First-principles data

one adsorbed aluminum atom at a step with a triangular microfacet (B type) on the (0001) surface of zinc
functional: r2SCAN+rVV10
remark: this method missed its lab check on barriers; the adatom is metastable, as it's lower once it enters or rearranges the surface; probably depends on the cell's size; the saddle is unconfirmed
Ehrlich–Schwoebel barrier for hopping (step-descent saddle energy minus terrace saddle energy): 0.230 eV

amorphous gallium zinc oxide with an atomic Ga:Zn ratio of 1:5, O atom (bonded to 1 Ga and 2 Zn; 1.90 Å from the defect) at interstitial H (charge +1; as a hydroxyl; nearest metals Zn at 2.4 Å, Zn at 2.5 Å, Zn at 2.6 Å, Zn at 2.6 Å and Ga at 2.8 Å)
functional: HSE06 on r2SCAN geometries
remark: such values missed their lab check; a learned potential made the glass
C_Q(¹⁷O): 5.19 MHz

amorphous In-Zn oxide (In:Zn = 1:2), O atom (bonded to 2 In and 2 Zn; 2.86 Å from the defect) at an O vacancy holding one H (charge -1; as H on metal; the missing O was bonded to 3 In and 1 Zn; nearest metals In at 2.2 Å, In at 2.2 Å, Zn at 2.3 Å, In at 2.3 Å and In at 3.1 Å)
functional: r2SCAN meta-GGA
remark: such values missed their lab check; a learned potential made the glass; it may ionize in a larger cell; metals trap two of the electrons, and in HSE06 such forms are almost never as stable as charge +1
C_Q(¹⁷O): -2.67 MHz
electric-field-gradient (EFG) asymmetry η: 0.62

IrO₂ (iridium oxide) (space group P4₂/mnm), germanium diffusion by exchange with a vacancy, substituting for Ir, as a complex with a vacant Ir site
functional: r2SCAN meta-GGA
remark: not checked against measurements; activation energies built on it missed their lab check
activation energy for migration in the [11̄0] direction: 4.89 eV
upper bound on the 3D migration barrier: 4.90 eV
peak energy of the highest impurity–vacancy exchange step, measured from the most strongly bound impurity–vacancy pair: 3.37 eV